{"compound": "HfZrO4", "space_group": "Pc", "system": "Mg on Hf's site next to Ti on Hf's site, polar orthorhombic phase, Hf and Zr in alternate (001) planes, charge -1, spin 1/2, about C1 symmetry, nucleus: O with 2 Zr at 2.04 to 2.15 Å and 1 Hf at 2.15 Å, 2.81 Å from the atom with the most spin", "method": "DFT-HSE06", "remark": "this charge is never the stable one", "N_p↑ − N_p↓ in the atom's PAW sphere [electrons]": 0.020}
{"compound": "elementary step *N2H4 → 2 *NH2 on Mo(321) in the presence of 3.0 preadsorbed (CH3)3CN species per nm²", "system": "A = 1.67 nm²", "method": "rev-vdW-DF2", "remark": "this method missed its lab check on clean surfaces' barriers; the layer has a lower arrangement that the search missed; the layer rearranges into a higher form than its reference, and a lower one may exist; the search may have missed a lower arrangement of the layer; the clean surface's cell may differ in width", "ΔE_a,app (covered − clean), with gas-phase reference states [eV]": 0.33}
{"compound": "hydroxylated monoclinic ZrO2(001) with a bridging OH coverage of 7.5 per nm², in which 5.6 OH per nm² have been replaced by Br", "system": "reaction OH(surface) + 1/2 Br2(g) → Br(surface) + 1/2 O2(g) + 1/2 H2(g), cell area 1.07 nm²", "method": "RPBE//r²SCAN+rVV10", "remark": "not checked against measurements", "average reaction energy from zero to this coverage [eV]": 1.96}
{"compound": "hexagonal La2O3", "space_group": "P-3m1", "system": "Ge on La's site next to a vacancy of La, charge -1, spin 1/2, about C1 symmetry, nucleus: O with 4 La at 2.37 to 2.48 Å, 2.78 Å from the atom with the most spin", "method": "DFT-HSE06", "remark": "this charge is never the stable one", "principal component of A(¹⁷O) with the smallest absolute value [MHz]": 1.17, "principal component of A(¹⁷O) with the second-largest magnitude [MHz]": 1.25, "¹⁷O A-tensor eigenvalue of largest magnitude [MHz]": -27.0, "A_iso^core(¹⁷O) [MHz]": 8.00}
{"compound": "Si in place of Hf at the 180° domain wall on (010) in polar orthorhombic (Pca21) Hf0.5Zr0.5O2", "system": "with the tetragonal pattern kept and the polar layers in register, cations ordered in planes that alternate along c, at -1% biaxial strain across the polar axis, charge 0, defect at (0, 0, 0) of the non-polar parent's cell, one defect per 53 Å² of wall", "method": "PBEsol on r²SCAN+rVV10 geometries", "remark": "not checked against measurements", "abs(E_domain 1 − E_domain 2) of the defect [eV]": 0.000}
{"compound": "wurtzite gallium nitride", "system": "Al(Ga)-F(i) pair, charge 0, spin 1/2, about Cs symmetry, nucleus: Al with 1 F at 1.72 Å and 3 N at 1.87 to 1.88 Å, part of the defect, 3.11 Å from the atom with the most spin", "method": "DFT-HSE06", "remark": "this charge is never the stable one", "²⁷Al C_Q [MHz]": 17.9, "electric field gradient asymmetry parameter": 0.05, "net unpaired spin inside the atomic Voronoi polyhedron [electrons]": -0.001}
{"compound": "unbroken Si-O bond near the interface of monoclinic HfO2(001) on top of amorphous SiO2", "system": "0.6 Å into the amorphous SiO2 from interface 1, total charge 0, reaction: Si-O + a free H atom → Si• + H-O", "method": "r²SCAN + harmonic transition-state theory", "remark": "one path at one site in one model; the bonds that change differ from those named; only H's modes are counted, with one too many at the saddle; no tunnelling; not checked against measurements", "factor by which the forward reaction is faster with hydrogen than with deuterium at 125 °C": 0.8, "factor by which the forward reaction is faster with hydrogen than with deuterium at 400 °C": 0.9, "kinetic isotope effect on the reverse rate constant, k_H/k_D, at 125 °C": 4.9, "kinetic isotope effect on the reverse rate constant, k_H/k_D, at 400 °C": 2.1}
{"compound": "amorphous HfO2 sandwiched between TiN(001) electrodes", "system": "O atom (bonded to 3 Hf at 1.97 to 2.28 Å; 2.5 Å from the defect's centre; 4.2 Å into the amorphous HfO2 from the electrode's outer plane) at an O vacancy (2.2 Å into the amorphous HfO2 from the electrode's outer plane) in a stack", "method": "r²SCAN ΔSCF", "remark": "atoms' shifts narrowly missed their lab check; one small model of the interface; the stack has a lower, rebuilt form; includes a wider rearrangement of the stack; atoms move off their sites; the shift's zero is unsure by a few tenths of an eV", "O 1s binding energy shift with respect to the average in defect-free amorphous HfO2 at 3–5.5 Å from the metal [eV]": 0.46}
{"compound": "reaction Al(N(CH3)2)2(MeCp)* → Al(N(CH3)2)(MeCp)* + N(CH3)2* on Al-terminated D023-ZrAl3(110)", "method": "r²SCAN+rVV10//rev-vdW-DF2", "remark": "the same calculation in rev-vdW-DF2 missed its lab check", "E_a from the adsorbed reactant [eV]": 0.55, "apparent activation barrier, referenced to the gas-phase reactant [eV]": -2.67}
{"compound": "bare Rh(111)", "system": "C atom (bonded to 3 H and N; one of 6 alike) of intact adsorbed ZrCp(NMe2)3, coverage 1.01 per nm²", "method": "RPBE ΔSCF on r²SCAN+rVV10 geometries", "remark": "not checked against measurements", "C 1s XPS chemical shift vs. C bonded to 3 H and N in gas-phase CpZr[N(CH3)2]3 (adsorbate-free surface work function added) [eV]": -0.40}
{"compound": "[Ag(C3H3N2)2]− in water", "system": "linear, singlet, ligand bound by 2 ring N; ligand, in any protonation state: pyrazole", "method": "ωB97M-V/SMD//B3LYP-D4 with no outer waters", "Ag–N(ring) WBI": 0.32}
{"compound": "rhombohedral yttrium oxyfluoride", "system": "Co(Y)", "method": "DFT-r2SCAN", "local magnetic moment on the Co atom in charge state 0, within its PAW sphere [μB]": 2.99, "local magnetic moment on the Co atom in charge state -1, within its PAW sphere [μB]": 2.67, "local magnetic moment on the Co atom in charge state -2, within its PAW sphere [μB]": 1.97, "local magnetic moment on the Co atom in charge state -3, within its PAW sphere [μB]": 1.48}
{"compound": "a free-standing (001) film of 6 cation layers cut from tetragonal (P42/nmc) HfO2", "system": "indexed on a 3.6 × 3.6 × 5.2 Å cell, with 1 HF taken up on each face per 25 Å² cell", "method": "HSE06 on r²SCAN+rVV10 geometries", "remark": "not checked against measurements; the film left that phase as it relaxed, and what it became depends on the search; the bare film is only metastable", "integral adsorption energy per HF, starting from the uncovered film (negative for exothermic uptake) [eV]": -2.609}
{"compound": "TiAl3 (titanium trialuminide)", "space_group": "I4/mmm, tetragonal", "system": "migration of the He interstitial", "method": "RPBE on rescaled r²SCAN geometries", "remark": "not checked against measurements", "classical (001) in-plane migration barrier (no ZPE) [eV]": 0.63, "diffusion barrier in the (001) plane with r2SCAN zero-point correction [eV]": 0.58}
{"compound": "otherwise clean Ge(001)-2×1", "system": "reaction PHC(CH3)3* → PC(CH3)3* + H* (decomposition of an adsorbed fragment; the group's H moves to a surface Ge atom that is three or more bonds from its site, and its P atom bonds to a surface Ge atom that is two bonds from its site) at the two atoms of one dimer (Ge-PHC(CH3)3 and Ge-H), 2.56 nm² cell", "method": "transition-state theory on HSE06-D3(BJ)//r²SCAN+rVV10", "remark": "r2SCAN+rVV10 missed its lab check on barriers", "common logarithm of the reaction rate constant over the barrier (s⁻¹) at T = 300 °C": 0.3, "common logarithm of the reaction rate constant over the barrier (s⁻¹) at T = 400 °C": 2.2, "common logarithm of the reaction rate constant over the barrier (s⁻¹) at T = 500 °C": 3.5}
{"compound": "reaction TiI4(g) + SiCl4(g) + 4 H2(g) → TiSi(s) + 4 HCl(g) + 4 HI(g)", "method": "RPBE//rev-vdW-DF2", "remark": "this method missed its lab check, putting depositions too far uphill", "reaction energy (electronic) [eV]": 5.63, "reaction free energy at 200 °C with each gas at 1 bar [eV]": 4.05, "reaction free energy at 300 °C with each gas at 1 bar [eV]": 3.74, "reaction free energy at 400 °C with each gas at 1 bar [eV]": 3.43}
{"compound": "transition state of the gas-phase abstraction Pt(acac)2 + Cl → Pt(CH3C(O)CHC(CH2)O)(acac) + HCl", "system": "doublet path; acac: acetylacetonate", "method": "ωB97X-D3(BJ)", "C-H distance (breaking bond) [Å]": 1.32, "Mayer bond order for the C-H bond being cleaved": 0.49, "length of the forming Cl–H bond [Å]": 1.51, "Cl–H Mayer bond order (forming bond)": 0.54}
{"compound": "product complex of the gas-phase abstraction Cu(iPr-amd) + O → Cu(CH3CH(CH3)NC(CH3)NC(CH3)CH3) + OH", "system": "triplet; iPr-amd: N,N'-diisopropylacetamidinate", "method": "PBE0-D3(BJ)//ωB97X-D3(BJ)", "remark": "not checked against measurements", "enthalpy change from the free reactants at 298 K [kJ mol⁻¹]": -368.1}
{"compound": "Si–Cl bond-breaking reaction of Si(SiH3)3–Cl, a cluster model for Si following halogen-based etching, with OH⁻(aq)", "system": "adduct-free direct pathway, 1 M etchant, 6 added explicit waters", "method": "r²SCAN-D4/SMD//B3LYP-D4", "remark": "this method missed its lab check; the change with temperature is unreliable; rough, as its top isn't a saddle", "log10 of the reaction rate per bond in 1/s from the Eyring equation at 80 °C with 1 M etchant": 6.9}
{"compound": "indium gallium oxide (amorphous, 3 In per 1 Ga)", "system": "O atom (bonded to 4 In; 2.45 Å from the defect) at interstitial H (charge -1; as H on metal; nearest metals In at 1.8 Å, In at 2.1 Å, In at 2.3 Å, In at 2.8 Å and In at 3.5 Å)", "method": "DFT-r2SCAN", "remark": "such values missed their lab check; a learned potential made the glass; usually not the lowest form at this charge; the sign means little, as η is near 1", "¹⁷O NMR quadrupolar coupling parameter C_Q [MHz]": 1.51, "quadrupolar asymmetry parameter η_Q": 0.95}
{"compound": "amorphous SiC:H dielectric whose H atomic fraction is 42% (represented by Si40C44H60)", "system": "reaction Si-Si + HBr → Si-Br + H-Si of one molecule with one Si-Si bond, single representative site, bond length 2.39 Å, nearest neighbors 1 H, 2 C and 1 Si for the attacked Si and 2 C and 2 Si for the leaving Si, whose other bonds lie at 95°, 115° and 130° to the breaking bond", "method": "r²SCAN on r²SCAN+rVV10 geometries", "remark": "barely checked against measurements; the glass is a bond-switching model; probably about 0.2 eV too low, to judge by coupled cluster on molecules; the highest of 2 saddles", "TS energy (relative to the isolated molecule and bare glass) [eV]": 2.73, "transition-state energy above the molecule's lowest state beside the bond [eV]": 1.84}
{"compound": "Re(0001) (clean surface)", "system": "ordered monolayer of the phosphonic acid C10H6F17O3P (R-PO(OH)2 → RPO3H* + ½ H2, R = 1H,1H,2H,2H-perfluorodecyl), 3.05 × 10¹⁴ molecules/cm², 1 per cell", "method": "r²SCAN+rVV10 on rev-vdW-DF2 geometries", "remark": "this kind of calculation missed its lab check; such changes were mostly too negative", "change in work function after coating (Δφ) [eV]": -0.56}
{"compound": "C substituting for Si at the coincidence interface of C54 TiSi2(001) with Si-terminated 3C-SiC(111)", "system": "substituting for Si 2.0 Å from the interface plane, 1 solute per 0.59 nm², 3:7 surface-cell match, 10.7° rotation, SiC strained 1.6% and 1%, a < b < c setting", "method": "DFT-r2SCAN", "remark": "not checked against measurements; an idealized interface, with no sites tried inside the SiC; the solute relaxes over 1 Å off that site", "segregation energy from its most stable form, off the lattice sites beside an empty Si site, in bulk TiSi2 (negative if bound) [eV]": -1.49}
{"compound": "indium gallium oxide (amorphous, 1 In per 1 Ga)", "system": "O atom (bonded to 2 In and 1 Ga at 1.81 to 2.13 Å), defect-free, melt-quenched sample 8", "method": "HSE06 on r²SCAN geometries", "remark": "such values missed their lab check; a learned potential made the glass", "¹⁷O NMR quadrupolar coupling parameter C_Q [MHz]": 5.96}
{"compound": "single adsorbed molybdenum atom on (111)-oriented platinum strained 1.5% in biaxial tension", "method": "transition-state theory on RPBE with PBEsol's prefactor", "remark": "not checked against measurements; the prefactor is assumed, and may be tenfold off", "rate constant k_ex(25 °C) per path for exchange with a surface atom [s⁻¹]": 32, "rate constant k_ex(100 °C) per path for exchange with a surface atom [s⁻¹]": 5700, "rate constant k_ex(250 °C) per path for exchange with a surface atom [s⁻¹]": 2.1e+06, "rate constant k_ex(400 °C) per path for exchange with a surface atom [s⁻¹]": 5.7e+07}
{"compound": "indium zinc oxide (amorphous, 5 In per 1 Zn)", "system": "In atom (bonded to 5 O; to 6 O without the defect; 2.49 Å from the defect) at an O vacancy (charge 0; the missing O was bonded to 3 In and 1 Zn; nearest metals In at 2.0 Å, In at 2.2 Å, In at 2.5 Å, Zn at 3.3 Å and In at 3.5 Å)", "method": "HSE06 on r²SCAN geometries", "remark": "such values missed their lab check, which had only other elements; a learned potential made the glass; it may ionize in a larger cell", "QCC C_Q for In-115 [MHz]": -286}
{"compound": "amorphous indium gallium zinc oxide with an atomic ratio of In:Ga:Zn = 1:2:1", "system": "O atom (bonded to 1 In, 2 Ga and 1 Zn; to 2 Ga and 1 Zn without the defect; 2.49 Å from the defect) at interstitial H (charge -1; as H on metal; nearest metals In at 1.7 Å, Ga at 1.8 Å, Ga at 2.5 Å, Zn at 3.1 Å and Ga at 3.4 Å)", "method": "DFT-r2SCAN", "remark": "such values missed their lab check; a learned potential made the glass; usually not the lowest form at this charge; includes a lasting rearrangement of the glass", "¹⁷O NMR quadrupolar coupling parameter C_Q [MHz]": -4.63, "quadrupolar asymmetry parameter η_Q": 0.69}
{"compound": "the reaction Ir(cyclo[CH2CHCHCHCHCH])(MeCp)* → Ir(MeCp)* + cyclo[CH2CHCHCHCHCH]* on Ir(100)", "method": "r²SCAN+rVV10//rev-vdW-DF2", "remark": "this method puts whole depositions too far uphill; a bond is so stretched that an adsorbate may be little more than its pieces; an adsorbate's ring lies on the surface, and has nearly left its metal", "reaction energy with each species adsorbed separately [eV]": -0.87}
{"compound": "bare W(110)", "system": "ordered monolayer of the phosphonic acid C11H26NO3P (R-PO(OH)2 → RPO3H* + ½ H2, R = 11-aminoundecyl), 4.72 molecules per nm², 1 per cell", "method": "optB88-vdW on rev-vdW-DF2 geometries", "remark": "not checked against measurements; noisy by about 0.05 eV", "substrate work function before coating [eV]": 5.07}
{"compound": "gas-phase reaction of Sn(N(CH3)2)4 with CH3 to form Sn(CH3NCH2)(N(CH3)2)3 and CH4", "method": "r²SCAN-D4//ωB97X-D3(BJ)", "Δ_rH(298 K) [kJ mol⁻¹]": -62.0}
{"compound": "2H-MoS2 (space group P63/mmc) with Ru replacing 4.17% of the Mo atoms (7.7×10²⁰ cm⁻³)", "system": "bulk, supercell with neutral dopants, fixed undoped r2SCAN+rVV10 lattice, Wyckoff site symmetry mm2, spin-orbit coupling omitted", "method": "r²SCAN on r²SCAN+rVV10 geometries", "remark": "not checked against measurements; another form is close in energy, and other methods may prefer it", "doping-induced shift of the lowest level of the split conduction band edge [eV]": -0.165, "spectral weight of the lowest sublevel of the split CBM [%]": 13, "change in energy on doping of the second-lowest level arising from the conduction band edge splitting [eV]": 0.022, "spectral weight (split conduction band edge, 2nd-lowest level) [%]": 64, "energy change from undoped to doped crystal for the third-lowest sublevel of the conduction band minimum [eV]": 0.143, "spectral weight of the third-lowest CBM-derived level [%]": 8}
{"compound": "a single Au adatom at a close-packed step of Ni(100)", "method": "RPBE", "remark": "the same calculation in r2SCAN+rVV10 missed its lab check on barriers", "terrace hopping barrier, upper terrace [eV]": 0.452, "E_d for hopping along the lower side of the step edge [eV]": 0.208, "descent saddle-point energy for the hop mechanism, relative to the upper-edge adsorption site [eV]": 0.533, "Ehrlich–Schwoebel barrier for hopping (step-descent saddle energy minus terrace saddle energy) [eV]": 0.052, "downhill exchange barrier at the step, from the upper edge [eV]": 0.984, "E_ES (exchange), descent saddle relative to terrace saddle [eV]": 0.502}